{"formula": "thallium indium iodide (Tl3In2I5)", "sg": "No. 12", "xc": "r2SCAN+rVV10", "E_form [eV atom⁻¹]": -0.61}
{"formula": "Li4Br3Cl", "sg": "Pmn21", "xc": "r2SCAN", "E_form [eV atom⁻¹]": -1.82}
{"formula": "La-Co compound LaCo3", "sg": "No. 166", "xc": "r2SCAN", "E_form [eV atom⁻¹]": -0.04}
{"formula": "calcium hafnium niobium nitride (Ca3Hf2NbN6)", "sg": "No. 12", "xc": "r2SCAN", "E_form [eV atom⁻¹]": -1.67}
{"formula": "TiV2Ru", "sg": "Immm", "xc": "r2SCAN", "E_form [eV atom⁻¹]": -0.40}
{"formula": "NaPrP2S6", "sg": "P21/c", "xc": "r2SCAN", "E_form [eV atom⁻¹]": -1.11}
{"formula": "Mn-In compound MnIn5", "sg": "No. 140", "xc": "r2SCAN", "E_form [eV atom⁻¹]": -0.01}
{"formula": "lanthanum yttrium niobium oxide (La7Y5Nb4O28)", "sg": "No. 6", "xc": "r2SCAN", "E_form [eV atom⁻¹]": -3.62}
{"formula": "Ba2CuAg", "sg": "Amm2", "xc": "r2SCAN", "E_form [eV atom⁻¹]": -0.10}
{"formula": "Ca2Ir2Zn", "sg": "C2/c", "xc": "r2SCAN", "E_form [eV atom⁻¹]": -0.45}
{"formula": "VZn", "sg": "P21/m", "xc": "r2SCAN", "E_form [eV atom⁻¹]": -0.02}
{"formula": "lithium promethium osmium oxide (LiPm2OsO6)", "sg": "No. 14", "xc": "r2SCAN", "E_form [eV atom⁻¹]": -2.69}
{"formula": "Cu-Al compound Cu5Al", "sg": "No. 38", "xc": "r2SCAN", "E_form [eV atom⁻¹]": -0.10}
{"formula": "Pt-Cu-In compound Pt5Cu2In", "sg": "No. 55", "xc": "r2SCAN", "E_form [eV atom⁻¹]": -0.26}
{"formula": "Ti3TeO8", "sg": "No. 1", "xc": "r2SCAN", "E_form [eV atom⁻¹]": -2.63}
{"formula": "Fe-Pd-Ga compound FePd12Ga3", "sg": "No. 123", "xc": "r2SCAN", "E_form [eV atom⁻¹]": -0.38}